Formula; Space group; Theory; Result
YAgS2; No. 166; r2SCAN+rVV10 shifted to the HSE06 gap; "ordinary refractive index at 589 nm 2.33; refractive index at 589 nm for light polarized along c 2.50"
Cs2PrBiS4; No. 10; r2SCAN+rVV10 shifted to the HSE06 gap; "refractive index at 589 nm for light polarized nearly perpendicular to the ab plane 2.49; principal refractive index at 589 nm (4° from a) 2.68; real part of the refractive index for E ∥ b at 589 nm 2.72"
C2H8BrN; No. 15; r2SCAN+rVV10 shifted to the HSE06 gap; "real part of the refractive index for E ∥ b at 589 nm 1.61; index of refraction at 589 nm for light polarized 36° from the c-axis 1.62; principal refractive index at 589 nm (33° from a) 1.64"
SrLa2ZrO6; No. 146; r2SCAN shifted to the HSE06 gap; "ordinary refractive index at 589 nm 2.01; refractive index at 589 nm for light polarized along c 1.97"